Calculated properties

Crystal & Space group & Case & Method & Remark & Result \\
\hline
beta-Si3N4 & - & C_Si–C_Si, net spin 1 μB at charge -1 and 0 μB at charge -2, in a metastable form at charge -1 & r2SCAN & one charge is never the lowest (negative U) & mass-weighted displacement ΔQ between charge states -1 and -2 0.81 amu^½ Å; maximum atomic displacement between charge states -1 and -2 0.08 Å \\
the aqueous cleavage of the Ge-Ge bond of GeH2(GeH3)-GeH3 (a cluster model of germanium) by water & - & 4 further explicit waters, in pure water, direct path with no adduct & ωB97M-V/C-PCM//B3LYP-D4 & this method missed its lab check & complexation free energy at 25 °C (reactant complex minus separated reactants) 42.6 kJ mol⁻¹; free energy of transition state TS1 above the separated reactants, Ge-O formation, Ge-Ge breaking and transfer of 2 H, 25 °C 187.5 kJ mol⁻¹; intermediate free energy referenced to the free reactants (bond broken, entering group bonded to the centre, 25 °C) 184.9 kJ mol⁻¹; Gibbs energy ΔG of the post-reactive complex relative to the reactants at infinite separation (25 °C) 52.8 kJ mol⁻¹ \\
initially bare rutile SnO2(110), after replacing 0.8 O per nm² by 2 F each & - & 1.29 nm² cell & r2SCAN+rVV10 & from a provisional projection; sensitive to the slab's thickness & initial mean ICOHP of intact Sn–O backbonds, surface Sn later bonded to 1 added F -4.54 eV; bond-averaged ICOHP for intact back bonds from surface Sn with 1 added F to neighboring O, after modification -4.69 eV \\
reaction SiH2I2* → SiHI2* + H* on Si-terminated CoSi2(111) precovered with 2.7 Me-amd per nm² & - & 1.49 nm² cell, Me-amd: N,N'-dimethylacetamidinate & rev-vdW-DF2 & this method missed its lab check on clean surfaces' barriers; the layer has a lower arrangement that the search missed; the barrier may be too low, as DFT didn't follow the whole path & E_a from the adsorbed reactant 0.47 eV; E_TS relative to the gas-phase reactant -0.25 eV \\
amorphous indium gallium oxide with an atomic In:Ga ratio of 1:2 & - & O atom (neighbours Ga at 1.82 Å (which has 4 O), Ga at 1.91 Å (5 O), In at 2.12 Å (6 O)), defect-free, quenched sample 6, 1 eV broadening, energy scale calibrated to ZnO's measured peak & LAK with a full core hole on r2SCAN geometries & such values missed their lab check; a learned potential made the glass & leading-edge position of the O K-edge XAS at σ_abs = 0.25 Mb 532.12 eV; normalized first moment of the O K-edge XAS spectrum over 528–548 eV 539.09 eV; O K-edge NEXAFS peak position (1st of 3) 534.3 eV; O K-edge XAS peak position (peak 2 of 3) 538.5 eV; photon energy at the 3rd of 3 O K-edge absorption maxima 541.1 eV \\
zinc-blende Ge0.5Si0.5 & - & Na_Si center, ordered model, neutral, 1 unpaired electron & HSE06 (partly with r2SCAN force constants) + T-matrix & not checked against measurements; leaves out scattering by the defect's spin or reorientation; the change in the bonds probably reaches beyond the atoms calculated; rough, as its spin state depends on the k-points; the real, disordered material conducts heat much less well; rough, as an atom is too loosely held to be harmonic & lowest resonant phonon-scattering frequency, sharp or broad, from the scattering phase shifts 0.31 THz \\
ordered Hf0.5Zr0.5O2 & Pc, #7 & H_i–Mg_Hf, net spin 1 μB at charge 0 and 0 μB at charge -1, in a metastable form at charge 0 & HSE06 & one charge is never the lowest (negative U); the host itself traps this carrier about as well & transition level ε(0/-1) measured from the VBM 0.71 eV; transition level ε(0/-1) measured down from the CBM 4.91 eV \\
O adsorbed on Ru(10-10) & - & the most weakly bound atom of an adsorbed layer of 14.4 O atoms/nm² (10 per cell), with the others left on the surface, most stable site & rev-vdW-DF2 & metastable, as a structure with a displaced host atom lies lower & max. host atom displacement (combined effect of all O in the cell) 0.65 Å; substrate deformation energy per supercell caused by all its O atoms 2.00 eV \\
amorphous In-Ga oxide (In:Ga = 3:1) & - & O atom (bonded to 2 In and 1 Ga; to 2 In and 2 Ga without the defect; 3.59 Å from the defect) at interstitial H (charge -1; as a hydroxyl; nearest metals Ga at 2.4 Å, In at 2.6 Å, In at 2.7 Å, In at 2.8 Å and In at 2.9 Å) & HSE06 on r2SCAN geometries & such values missed their lab check; a learned potential made the glass; metals trap two of the electrons, and in HSE06 such forms are almost never as stable as charge +1; includes a lasting rearrangement of the glass & ¹⁷O QCC (C_Q) 3.93 MHz \\
trigonal Ni2Al3 & P-3m1, #164 & N_i center, another low site, N next to 4 Al, host Ni displaced off the lattice sites, 1.32 Å from the nearest ideal Ni site & r2SCAN & not checked against measurements; the lowest interstitial has a host atom off its site, which may take a high barrier to reach & ΔE vs. r2SCAN ground-state site (N coordinated by 4 Al, off-site host Ni), excl. ZPE 0.03 eV \\
GaP & F-43m & cleavage on the (111) plane, cut between atomic planes 2.36 Å apart, with Ga outermost on one side and P on the other & r2SCAN & not checked against measurements; may depend on the slab's thickness & relaxed W_sep (1×1 cell, total for the two surfaces) 3.23 J/m²; unrelaxed cleavage energy (total for both faces) 3.30 J/m²; rigid decohesion energy per bond crossing the cleavage plane 2.65 eV \\
bare (100)-oriented TiN surface & - & ordered monolayer of the alcohol C4H10O (R-OH → RO* + ½ H2, R = butyl), 4.48 molecules per nm², 2 per cell & rev-vdW-DF2 & this kind of calculation missed its lab check & ML thickness (top atom of uncoated substrate to top atom of film, leaving out H) 5.4 Å \\
the product complex of the gas-phase protolysis RuHCl(CO)3 + H2 → RuH2(CO)3 + HCl & - & singlet & PW6B95-D3(BJ)//ωB97X-D3(BJ) & not checked against measurements & enthalpy at 298 K with respect to the infinitely separated reactants 41.1 kJ mol⁻¹ \\
structurally amorphous Ru72Mo18N10 & - & melt-quenched, atoms at rest & r2SCAN + Kubo-Greenwood on PBEsol geometries & this method missed its lab check on glasses; a learned potential made the glass & ρ_res 114 μΩ·cm \\
hexagonal La2O3 & P-3m1 & F on O's site next to Sr on La's site, charge +1, spin 1/2, on the O site with 6 La at a mean 2.73 Å, about C1 symmetry, nucleus: O with 4 La at 2.36 to 2.52 Å, 2.98 Å from the atom with the most spin & PBEsol on HSE06 geometries & a lower, rearranged state exists & ¹⁷O Fermi contact term -4.83 MHz; anisotropic ¹⁷O hyperfine coupling constant b (A∥ = a + 2b) -13.9 MHz; nuclear quadrupole coupling constant of ¹⁷O -2.03 MHz; ∫(ρ↑ − ρ↓) dV over the atom's Voronoi cell 0.091 electrons \\
adsorbate-free Nb(110) surface & - & ordered monolayer of the carboxylic acid C13H26O2 (R-COOH → RCOO* + ½ H2, R = dodecyl), 3.72 molecules per nm², 2 per cell & rev-vdW-DF2 & this kind of calculation missed its lab check; such tilts were far too large; a carboxylate has bent over, and binds through its carbon too & average cant angle of the tails, measured from the surface normal 50 degrees \\
m-HfO2 & - & Cu_i–Si_Hf, charge 0, spin 1/2, about C1 symmetry, nucleus: Cu with 5 O at 2.02 to 2.23 Å, 1 Si at 2.16 Å and 2 Hf at 2.71 to 2.81 Å, part of the defect and with the most spin & DD-PBE0 on HSE06 geometries & not checked against measurements & C_Q(⁶³Cu) -56.5 MHz \\
reaction MoCp(CO)2(NO)* + H* → Mo(CO)2(NO)* + CpH* on Mo(111) & - & - & harmonic transition-state theory on rev-vdW-DF2 & this method missed its lab check on barriers; an adsorbate's ring lies on the surface, and has nearly left its metal; the saddle is only one stage's, and another may be higher; DFT didn't follow the whole path & log10 k_fwd (s⁻¹ per site, unit coverages) at 200 °C -2.7; log10 k_fwd (s⁻¹ per site, unit coverages) at 300 °C 0.1; log10 k_fwd (s⁻¹ per site, unit coverages) at 400 °C 2.0 \\
reaction Cu(dmap)2* → Cu(CH3N(CH2)CH2CH(CH3)O)(dmap)* + H* on Al/Cu-terminated θ-CuAl2(101) & - & dmap: 1-dimethylamino-2-propoxide & r2SCAN+rVV10//rev-vdW-DF2 & this method puts whole depositions too far uphill; a bond is so stretched that an adsorbate may be little more than its pieces; the surface itself rearranges & ΔE_r (each adsorbed species calculated separately) 0.04 eV \\
trimethylsilylated α-cristobalite SiO2(101) (2.4 OSiMe3/nm², 2.4 OH/nm²) & - & band of the antisymmetric deformation of CH3 bonded to Si (10 modes per cell) at the reacting site after the step O-H* + SiMe3(NMe2) → O-SiMe3* + HNMe2, 1.6 nm² cell & PBEsol & not checked against measurements; one of several forms of this termination; the product may have lower forms; rough, from few k-points & infrared intensity per cell, sum of the two in-plane polarizations 44 km/mol \\
cubic W & Im-3m, #229 & randomly placed Zn atoms on W sites, 6.0 per 100 lattice sites & PBEsol & - & calculated density 19.0 g/cm³; volumetric strain with respect to the ideal crystal with an equal number of sites (error bar of at least 0.5 percentage points) -0.7 % \\
amorphous gallium zinc oxide with an atomic Ga:Zn ratio of 2:1 & - & O atom (neighbours Ga at 1.83 Å (which has 4 O), Ga at 1.93 Å (4 O), Ga at 2.11 Å (5 O); 1.51 Å from the defect) at an O vacancy (charge +2; the missing O was bonded to 3 Ga; nearest metals Ga at 1.9 Å, Ga at 1.9 Å, Ga at 2.1 Å, Ga at 3.2 Å and Zn at 3.5 Å), 1 eV broadening, energy scale calibrated to ZnO's measured peak & r2SCAN with half a core hole & such values missed their lab check; a learned potential made the glass; includes a lasting rearrangement of the glass & leading-edge position of the O K-edge XAS at σ_abs = 0.25 Mb 532.52 eV; normalized first moment of the O K-edge XAS spectrum over 528–548 eV 538.72 eV; O K-edge NEXAFS peak position (1st of 2) 534.7 eV; O K-edge XAS peak position (peak 2 of 2) 540.6 eV \\
hexagonal Ti & P63/mmc, #194 & vacancy-mediated migration of Rh, on Ti's site, paired with a vacancy of Ti & RPBE on r2SCAN geometries & the same calculation in r2SCAN missed its lab check on differences between solutes; a lower path may be missing & activation energy for diffusion including vacancy formation, thermal equilibrium vacancies 2.53 eV; extrinsic diffusion activation energy (fixed vacancy concentration) 0.44 eV \\
H-decorated V_O near the interface of SiO2 on Si0.75Ge0.25(001) strained to match Si & - & 0.4 Å into the amorphous SiO2 from interface 1 & TASK & one site in one model; shallow levels aren't counted; its depth differs with its charge & stable defect charge at E_F − E_V = 0, with E_V that of Si0.75Ge0.25 1 e; equilibrium charge state with E_F at the conduction band edge of Si0.75Ge0.25 0.00 e \\